Computed values

Formula, Symmetry, System, Method, Remark, Result
dissociation of ZrF2Cl into ZrFCl and F in the gas phase, -, -, r2SCAN-D4//ωB97X-D3(BJ), not checked against measurements, bond dissociation energy at 0 K 6.89 eV
LuAgSn, P-62m, geometry optimized at the r²SCAN level, PBEsol + Boltzmann transport with a constant mean free path, the same calculation in r2SCAN missed its lab check; so anisotropic that a polycrystal's value can lie far from the mean, ordinary weak-field Hall coefficient at 295 K (negative if electron-like) (field along a) -13.0 ×10⁻¹⁰ m³/C; ordinary weak-field Hall coefficient at 295 K (negative if electron-like) (field along c) 53.2 ×10⁻¹⁰ m³/C; ordinary weak-field Hall coefficient at 295 K (negative if electron-like) (averaged over directions) 9.06 ×10⁻¹⁰ m³/C
clean Mo(110) surface, -, "reaction Mo(CO)6 → Mo(CO)5* + CO* at a full inhibitor layer of 1,3-dimethylimidazol-2-ylidene (bound by IMe → C5H7N2* + ½ H2; 2.6 per nm²), less one molecule per cell,, 1.54 nm² slab cell, gas phase at 10 Pa", transition-state theory on optB88-vdW//r2SCAN+rVV10, "not checked against measurements; from a constrained structure, not a true saddle; with estimated vibrations", "log10 of the net rate per site in s⁻¹, ignoring competing reactions (150 °C) 4.2; log10 of the net rate per site in s⁻¹, ignoring competing reactions (250 °C) 4.2; log10 of the net rate per site in s⁻¹, ignoring competing reactions (350 °C) 4.1"
low-cristobalite SiO2 (101) facet terminated by single silanols at 4.9/nm², -, "C atom (in C6H16HfN2; bonded to 3 H and C; one of 2 alike) of the adsorbed product of the step O-H* + O-Hf(NEtMe)3* → (O)2Hf(NEtMe)2* + HNEtMe (earlier: Hf(NEtMe)4 binds at O-H and loses NEtMe as HNEtMe), adsorbed at a surface density of 0.61 × 10¹⁴ per cm²", PBEsol ΔSCF on r2SCAN+rVV10 geometries, "its lab check passed, but had no case like this; the product may have lower forms", "core-level C 1s binding energy (from the vacuum level of the adsorbate-free surface, calibrated to one measured line) 290.11 eV"
InGaZnO4 in the amorphous state, -, "O atom (bonded to 1 In, 1 Ga and 2 Zn at 1.92 to 2.18 Å), quenched, defect-free, sample ID 4", HSE06 on r2SCAN geometries, "such values missed their lab check; a learned potential made the glass; the sign means little, as η is near 1", quadrupole coupling C_Q of ¹⁷O 1.63 MHz
bare W(110), -, "MoCl5 adsorbed on a full inhibitor layer of trimethoxy(propyl)silane (bound by Si(nPr)(OMe)3 → SiC5H13O2* + CH2O* + ½ H2; 2.0 per nm²), 1.48 nm² cell", transition-state theory on r2SCAN+rVV10, not checked against measurements; the reference layer relaxed to a lower form; with estimated vibrations, Arrhenius activation energy of molecular desorption (400 °C) 2.48 eV; log10 of the prefactor of molecular desorption in s⁻¹ (400 °C) 18.7; log10 of the rate constant of molecular desorption in s⁻¹ (250 °C) -5.2; log10 of the rate constant of molecular desorption in s⁻¹ (400 °C) 0.1; log10 of the rate constant of molecular desorption in s⁻¹ (550 °C) 3.5
substitutional Ag at the Co site 0.9 Å below the Co/Si-terminated CoSi(100) surface, -, Ag shifts off the site during geometry optimization, BEEF-vdW on rescaled rev-vdW-DF2 geometries, the same calculation in rev-vdW-DF2 missed its lab check on pure metals; the clean slab may be magnetic, "substitution energy (Ag taken from solid Ag, Co returned to ferromagnetic solid Co) 1.33 eV"
aqueous reaction H3PO4 + In(OH)2(OGa(OH)2(H2O))(H2O) → P(O)(OH)2(OIn(OH)2(H2O)) + Ga(OH)3(H2O), -, "1 mol dm⁻³ in pure water, undissociated forms, no explicit solvent", LC-ωPBE-D3(BJ)/SMD//B3LYP-D4, checked against only a few measurements, Gibbs energy of reaction at 25 °C -11.0 kJ/mol
Cl-passivated Si(001)-(2×1) with rebonded SB step edges, -, "reaction SiH4(g) + Cl* → H* + SiH3Cl(g) (exchange with a surface group; the two bonds swap partners) at a surface Si atom that is rebonded to a step, 4.73 nm² supercell", r2SCAN+rVV10, -, length of the new H-Si bond in the product 1.49 Å
fluorinated monoclinic HfO2(-111) surface (18.3 F/nm²), -, "N atom (bonded to 2 C and Si, and to Hf of the surface; one of 2 alike) of intact adsorbed SiMe2(NMe2)2, adsorbed at a surface density of 0.76 × 10¹⁴ per cm²", r2SCAN ΔSCF on r2SCAN+rVV10 geometries, "not checked against measurements; the surface is metastable, as it has a lower form; a bond of the surface opens", core-level N 1s binding-energy shift (relative to N bonded to 2 C and Si in gaseous SiMe2(NMe2)2) 2.93 eV; initial-state part of the N 1s shift (relative to N bonded to 2 C and Si in gaseous SiMe2(NMe2)2) 4.09 eV; final-state (screening) part of the N 1s shift (relative to N bonded to 2 C and Si in gaseous SiMe2(NMe2)2) -1.16 eV
B2 PdBe, Pm-3m, geometry optimized at the r²SCAN level, r2SCAN + spin-orbit coupling + Boltzmann transport with a constant relaxation time, the same calculation in r2SCAN missed its lab check on Hall coefficients for a constant mean free path; the lattice has imaginary phonons at 295 K in one or more functionals; the mean Hall coefficient's sign depends on the scattering that is assumed, ordinary weak-field Hall coefficient at 295 K (negative if electron-like) 0.609 ×10⁻¹⁰ m³/C
reaction Al(hfac)(CH3)* → Al(hfac)* + CH3* on Al-terminated θ-CuAl2(001), -, hfac: hexafluoroacetylacetonate, r2SCAN+rVV10//rev-vdW-DF2, the same calculation in rev-vdW-DF2 missed its lab check, activation barrier from the adsorbed reactant 1.37 eV
RuAl, Pm-3m, "ledge along [1-11] on the (110)-oriented surface, unreconstructed monolayer-high step modeled by a (4 3 -1) vicinal slab with 8.5 Å terraces, site-averaged over Ru having 10 neighbors within a radius of 3.09 Å", DFT-PBEsol, -, outward displacement from the bulk site (normal to the vicinal surface) -0.04 Å; mean change in its bond lengths from the bulk -0.6 %; centre of its occupied d states (relative to the Fermi level) -1.89 eV
bare TiN(100) surface, -, "ordered monolayer of the phosphonic acid C8H19O3P (R-PO(OH)2 → RPO3H* + ½ H2, R = octyl)", BEEF-vdW on rev-vdW-DF2 geometries, "not checked against measurements; a small difference, which magnifies errors", "reaction energy per added molecule (on going from 3.20 to 3.74 per nm², negative if favourable) -2.9 eV; reaction energy per added molecule (on going from 3.74 to 4.48 per nm², negative if favourable) -3.2 eV"
bixbyite In2O3, Ia-3, "O_i-O_i complex, charge +1, spin 1/2, about C1 symmetry, nucleus: In with 6 O at 2.08 to 2.23 Å, 3.13 Å from the atom with the most spin", DFT-HSE06, the isotropic part lacks core polarization, principal ¹¹⁵In hyperfine value (smallest in size) -21.0 MHz; principal ¹¹⁵In hyperfine value (middle in size) -25.4 MHz; principal ¹¹⁵In hyperfine value (largest in size) -26.2 MHz
Cu, Fm-3m, point defect W_Cu, DFT-r2SCAN, not checked against measurements, solution energy (against bulk W) 2.23 eV
fluorinated α-phase Al2O3(0001) with 15.3 F per square nanometre, -, "ligand transfer F* + AlCl(CH3)2 → Cl* + AlF(CH3)2, which hands Cl to a top Al atom (originally bonded to 3 O and 3 F; already with 2 Cl in place of as many F), 1.37 nm² supercell", r2SCAN+rVV10, not checked against measurements; a surface atom is also pulled from its site; the product has a lower form, reaction energy (from the separated reactants to the separated products) 1.83 eV; desorption energy of the gaseous product 1.65 eV
clean Ir(111) surface, -, "Cl atom (bonded to 3 Ir of the surface) of reacted SnCl4 (split into Cl3Sn (on Ir) and Cl (on Ir)), adsorbed at a surface density of 0.98 × 10¹⁴ per cm²", r2SCAN on r2SCAN+rVV10 geometries, other products may be lower, "Bader charge of Cl (ground state) -0.36 e; Bader charge of Cl (with the core hole, counting its charge) 0.01 e; adsorbate's gain of Bader electrons with the core hole (which overstates the charge transfer) 0.69"
bare Ru(0001), -, "reaction [C6H17N2Si]* + Ru(tmm)(CO)3 → [C6H17N2Si]Ru(tmm)(CO)2* + CO (Ru(tmm)(CO)3 = tricarbonyl(trimethylenemethane)ruthenium) at a full inhibitor layer of bis(dimethylamino)dimethylsilane (bound by SiMe2(NMe2)2 → SiC6H17N2* + ½ H2; 1.9 per nm²), 1.57 nm² cell", r2SCAN+rVV10, not checked against measurements; an unconfirmed saddle, transition-state energy (relative to the separated reactants) 1.41 eV; activation barrier (from the adsorbed state) 1.92 eV
amorphous In-Ga oxide (In:Ga = 1:2), -, "In atom (bonded to 5 O at 2.08 to 2.21 Å), defect-free, quenched sample 2", HSE06 on r2SCAN geometries, "such values missed their lab check, which had only other elements; a learned potential made the glass; the sign means little, as η is near 1", quadrupole coupling C_Q of ¹¹⁵In -203 MHz
gas-phase dissociative electron attachment e⁻ + SeCl(OEt) → Se(OEt) + Cl⁻, -, -, B2GP-PLYP-D3(BJ)//ωB97X-D3(BJ), not checked against measurements, thermochemical threshold energy at 0 K -0.93 eV
dangling bond on a twofold-coordinated N atom (two Si neighbors) close to the SiO2/Si3N4 interface, -, "6.0 Å into the amorphous Si3N4 from interface 2, Fermi level at the VBM of amorphous Si3N4, against H2 molecules", DFT-r2SCAN, one site in one model; not checked against measurements, formation energy from the H-passivated site (charge +1) 3.16 eV; formation energy from the H-passivated site (charge 0) 2.49 eV; formation energy from the H-passivated site (charge -1) 3.30 eV
gaseous Zr(NMe2)3, -, -, PBE0-D3(BJ), -, Zr-N distance (centre to ligand) 2.038 Å; intrinsic atomic orbital charge on the central Zr 0.97 e; Bader charge on the central Zr 1.82 e
monoclinic ZrO2, P2_1/c, "point defect S_O, oxygen site having 3 zirconium neighbours, mean distance 2.09 Å, excess of spin-up over spin-down worth 0 μB at charge +2 and 1 μB at charge +1", DD-r2SCAN, it has rearranged away from the named sites; a lower electronic state was found; one charge is never the lowest (negative U); such values missed their lab check, vertical emission energy if radiative (electron capture at charge +2) 0.90 eV; vertical photoionization energy (electron release from charge +1) 5.51 eV
bare Pt(111), -, "one impact of a neutral 6.8 eV Xe atom, incident at 30° from the normal, on a line that passes 0.97 Å from Pt at the top and 1.60 Å from Pt at the top, slab at 0 K, depths below the host's highest atom, negative above it", r2SCAN molecular dynamics, "one trajectory, not a mean", gain in potential energy (at 357.1 fs) 1.45 eV
the gas-phase reaction Ge(NH2)2(NMe2)2 → Ge(NH2)(NMe2)2 + NH2, -, -, ωB97M(2)//PBE0-D3(BJ), not checked against measurements, bond dissociation enthalpy at 298 K 369.4 kJ/mol
YPdGe, Imm2, r2SCAN-optimized geometry with lattice parameters a < c < b, HSE06 + Boltzmann transport with a constant mean free path, not checked against measurements, "transverse orbital magnetoresistance Δρ/ρ (averaged over three axes, with field times mean free path at 100 T nm) 3.5 %; transverse orbital magnetoresistance Δρ/ρ (averaged over three axes, with field times mean free path at 1000 T nm) 93 %; longitudinal orbital magnetoresistance Δρ/ρ (averaged over three axes, with field times mean free path at 100 T nm) 1.2 %; longitudinal orbital magnetoresistance Δρ/ρ (averaged over three axes, with field times mean free path at 1000 T nm) 21 %"
an adlayer of CH3C on Al/Ni-terminated NiAl(110), -, 0.94 nm² cell, rev-vdW-DF2, -, work function (7.5 per nm²) 3.86 eV; mean Bader charge per adsorbate (7.5 per nm²) -1.06 e; work function (8.5 per nm²) 3.85 eV; mean Bader charge per adsorbate (8.5 per nm²) -1.07 e; work function (9.6 per nm²) 3.66 eV; mean Bader charge per adsorbate (9.6 per nm²) -0.99 e
"amorphous WO3 surface bearing 4.1 OH groups per square nanometer, a model of the native oxide on W metal", -, "MoO2Cl2 adsorbed on a full inhibitor layer of bis(dimethylamino)dimethylsilane (bound by SiMe2(NMe2)2 + 2 H* → SiC4H13N* + C2H7N; 2.0 per nm²), 1.46 nm² slab cell, gas phase at 10 Pa", transition-state theory on HSE06-D3(BJ)//r2SCAN+rVV10, not checked against measurements; one patch of a glass that a learned potential made; other bonds change too; with estimated vibrations, "log10 of the equilibrium fractional coverage by the intact molecule, ignoring reactions (400 °C) -7.1"
NH adspecies on the Si termination of CoSi2(111), -, -, r2SCAN+rVV10//rev-vdW-DF2, the same calculation in rev-vdW-DF2 missed its lab check, formation energy (against NH3(g) and H2(g)) 0.42 eV
C, Fd-3m, "point defect Cl_C, charge +1, spin 1, about C2v symmetry, nucleus: C with 4 C at 1.52 to 1.55 Å, 2.25 Å from the atom with the most spin, mean of 4 alike", r2SCAN on HSE06 geometries, -, net spin on the atom (in its Voronoi cell) 0.028 electrons
Lu-doped wurtzite Al0.67Sc0.33N with Lu on 16.7% of cation sites, -, "0 GPa, Al24Sc16Lu8N48 quasirandom supercell, single configuration", DFT (LDA), -, static permittivity perpendicular to c (at fixed strain) 10.58; static permittivity along c (at fixed strain) 17.60